First-principles data

Compound & Space group & Case & Functional & Remark & Initial-state Hf 4f core-level shift ΔEB with respect to the perfect crystal for the atom at 2.4 Å from the defect centre [eV] & Initial-state Hf 4f core-level shift ΔEB with respect to the perfect crystal for the atom at 2.5 Å from the defect centre [eV] & Initial-state Hf 4f core-level shift ΔEB with respect to the perfect crystal for the atom at 2.8 Å from the defect centre [eV] & Initial-state Hf 4f core-level shift ΔEB with respect to the perfect crystal for the atom at 3.3 Å from the defect centre [eV] \\
\hline
monoclinic HfO2 & P21/c & Br dopant on an O site (Br_O), q = +3, 3-fold coordinated O site, host O–Hf bond lengths 2.04–2.14 Å & r2SCAN meta-GGA & such values missed their lab check, which had only other elements; the frozen core may make Hf's shifts 10 to 20% too large & 0.89 & 0.87 & 0.81 & 0.82 \\